Computed values

Q: What does HSE06@PBE give for the (100) surface plane of Ga<sub>6</sub>P<sub>5</sub>As (C2, no. 5) (film thickness 17.6 Å)?
A: The ionization potential is 5.64 eV.

Q: What does PBE give for the (110) surface plane of β-carborundum (6.2 Å thick hydrogen-passivated film)?
A: The nucleus-to-nucleus film thickness excluding hydrogen atoms is 4.629 angstrom and the shortest distance between non-H atoms is 1.879 angstrom.

Q: What does PET-OMAD-S (machine-learned potential) give for the (001) surface plane of tetragonal chalcocite (dicopper sulfide) (film thickness 7.8 Å)?
A: The E<sub>surf</sub> is 0.60 J m⁻².

Q: What does r²SCAN give for In substituting for Zn in zinc-blende ZnS (F-43m) (1 in 16)?
A: The a is 5.440 angstrom, the ⟨d<sub>NN</sub>⟩ (dopant site, 4-fold coordination) is 2.622 angstrom and the volumetric strain based on volume per atom is 3.119 %.

Task: estimate the PBE result for a (100) film of Tl2PbSnTe4 (about 7 Å thick ({0001} on the underlying hexagonal axes)).
Answer: electron work function 4.30 eV

Task: estimate the PBE result for the (11-20) surface plane of Ti<sub>3</sub>WC<sub>4</sub> (R-3m, no. 166) (film thickness 7.7 Å).
Answer: E<sub>surf</sub> 3.26 J m⁻²

Task: estimate the PET-MAD-S 1.6 (machine-learned potential) result for the (110) surface plane of columbium carbide (F-43m, no. 216) (film thickness 6.8 Å).
Answer: E<sub>surf</sub> 2.25 J m⁻²
In experiments on NbC (Fm-3m), the mean surface energy is 2.35 J/m².

Q: What does PET-MAD-S 1.6 (machine-learned potential) give for alpha′-InAg<sub>3</sub>?
A: The formation enthalpy is -0.03 eV atom⁻¹.

Q: What does HSE06@PBE give for the (100) surface plane of Al<sub>2</sub>LiNaSe<sub>4</sub> (C222<sub>1</sub>, no. 20) (film thickness 9.1 Å)?
A: The computed E<sub>g</sub> is 2.04 eV.

Task: estimate the LDA result for the (110) surface plane of rutile germanium(IV) oxide (P4<sub>2</sub>/mnm, no. 136) (film thickness 15.9 Å).
Answer: electron affinity 6.95 eV

Task: estimate the PET-OMAD-S (machine-learned potential) result for a neutral C interstitial in Hf2Zr2C3N (R-3m) (32-atom cell, from the pure elements).
Answer: E<sub>form</sub> 3.93 eV

Task: estimate the vdW-DF2 result for S<sub>N</sub> (site 4 of 4) in α-trisilicon tetranitride (substituted fraction x = 1/16) (remark: doubtful: the moment doesn't fit the electron count, so bands are partly filled on this k-mesh).
Answer: total spin moment m<sub>s</sub> of the cell 0.889 Bohr magnetons and maximum spin magnetic moment on a single atom 0.156 Bohr magnetons

Task: estimate the PBE result for WTiC (P3m1, no. 156) (remark: without LO-TO splitting).
Answer: top zone-centre optical mode 665 cm^-1

Q: What does PBEsol+D3(BJ) give for a 2D sheet of Sn6TeSSe10?
A: The harmonic mean of the directional hole effective masses is 0.387 m_e.

Q: What does PBEsol give for dizirconium silicide (I4/mcm, no. 140)?
A: The formation enthalpy is -0.85 eV atom⁻¹.
Measurements on Zr2Si (I4/mcm) find a formation enthalpy of -210 kJ/mol (298 K).

Task: estimate the PBE result for the (100) surface plane of MoFeSi<sub>2</sub> (P2<sub>1</sub>, no. 4) (film thickness 9.3 Å).
Answer: electron work function 3.65 eV

Q: What does PBEsol give for Li6VBr8 (Fm-3m)?
A: The net spin moment is 0.20 μB/atom.

Q: What does WC give for CaScPt4 (F-43m)?
A: The DOS within ~0.4 eV of E<sub>F</sub> is 0.672 states/eV per atom.

Q: What does HSE06@PBE give for a slab cut parallel to the (110) plane of gallium monoarsenide (thickness ≈ 10 Å)?
A: The computed E<sub>g</sub> is 1.42 eV.

Task: estimate the PBE result for NiPd<sub>2</sub>Co (P4/mmm, no. 123).
Answer: DOS within ~0.4 eV of E<sub>F</sub> 1.420 states/eV per atom, spin polarization near the Fermi level -74.91 % and maximum spin magnetic moment on a single atom 2.068 Bohr magnetons

Q: What does GFN1-xTB (tight binding) give for Si<sub>6</sub>C<sub>5</sub>Sn (Pmm2, no. 25)?
A: The DOS within ~0.4 eV of E<sub>F</sub> is 0.135 states/eV per atom.

Task: estimate the PBEsol result for the (010) surface of TaNbP2 (Imm2) (8.3 Å film).
Answer: E<sub>surf</sub> 3.04 J m⁻²

Q: What does LDA give for V<sub>Zr</sub><sup>0</sup> (8-fold site) in Zr<sub>3</sub>GeO<sub>8</sub> (I-42m, no. 121) (supercell of 24 atoms)?
A: The total spin moment m<sub>s</sub> of the cell is 0.000 Bohr magnetons and the maximum spin magnetic moment on a single atom is 0.000 Bohr magnetons.

Task: estimate the HSE06 result for Ga<sub>Sc</sub><sup>0</sup> in GaCu<sub>2</sub>ScO<sub>4</sub> (P-3m1, no. 164) (supercell of 32 atoms).
Answer: computed largest energy gap near the Fermi level 2.503 eV and computed gap between the highest occupied and lowest unoccupied levels 2.503 eV

Q: What does PBEsol give for Ge<sub>Si</sub> in AlCoMnSi (F-43m, no. 216) (substituted fraction x = 1/8) (remark: doubtful)?
A: The DOS within ~0.4 eV of E<sub>F</sub> is 0.690 states/eV per atom.

Task: estimate the PBEsol result for Ti<sub>3</sub>W<sub>3</sub>Zr<sub>2</sub>Si<sub>8</sub> (Pmm2, no. 25).
Answer: DOS within ~0.4 eV of E<sub>F</sub> 0.564 states/eV per atom

Q: What does MACE-MPA-0 (machine-learned potential) give for the (010) surface plane of NiPtSi<sub>2</sub> (Pmc2<sub>1</sub>, no. 26) (film thickness 5.9 Å)?
A: The E<sub>surf</sub> is 1.77 J m⁻².

Task: estimate the PBEsol+D3(BJ) result for the (11-20) surface plane of GaInP<sub>2</sub> (P3m1, no. 156) (film thickness 6.0 Å) (remark: doubtful: it includes the strain energy of another functional's geometry).
Answer: E<sub>surf</sub> 0.99 J m⁻²

Q: What does SevenNet-0 (machine-learned potential) give for Se<sub>Te</sub><sup>0</sup> in HgMgSeTe (P3m1, no. 156) (36-site supercell, all Δμ = 0 relative to the elemental phases)?
A: The E<sub>form</sub> is -0.45 eV.

Q: What does PBE give for the (10-10) surface plane of hexagonal close-packed lutecium (film thickness 12.2 Å)?
A: The electron work function is 3.46 eV.
In experiments on Lu (hcp, P63/mmc), the work function is 3.3 eV.

Q: What does HSE06@PBE give for W<sub>Ta</sub> in B<sub>2</sub>TaNbO<sub>8</sub> (I-4m2, no. 119) (substituted fraction x = 1/4)?
A: The computed largest energy gap near the Fermi level is 2.950 eV, the computed gap between the highest occupied and lowest unoccupied levels is 1.839 eV, the total spin moment m<sub>s</sub> of the cell is 1 Bohr magnetons and the maximum spin magnetic moment on a single atom is 0.604 Bohr magnetons.

Task: estimate the PBE0@PBE result for GeSiO<sub>4</sub> (P2<sub>1</sub>, no. 4).
Answer: computed E<sub>g</sub> 7.15 eV